Calculated properties

## h-BN (space group P6₃/mmc), substitutional C on the B site paired with antisite N on the B sublattice, defect charge 0, point-group symmetry C1, measured lattice constants
HSE06 results
minimum C-N bond distance at the defect site: 1.277 Å
⟨d(N–N)⟩ over 2 N neighbors of the defect N: 1.403 Å